Computed values

PBEsol gives CsMgInAs2 (space group C2/m) a lowest zone-center optical phonon frequency (negative if imaginary) of 37.26 cm^-1.

PET-OMat-S (machine-learned potential) gives Sc3FeIn3Ge2 (space group P-62m) a lowest zone-center optical phonon frequency (negative if imaginary) of 93.57 cm^-1.

PBEsol predicts that WCr5 (space group C2/m) has a lowest zone-center optical phonon frequency (negative if imaginary) of 159.1 cm^-1.

PBEsol gives tetragonal Rb$_2$CdCl$_2$Br$_2$ (space group I4/mmm) a lowest zone-center optical phonon frequency (negative if imaginary) of 41.20 cm^-1.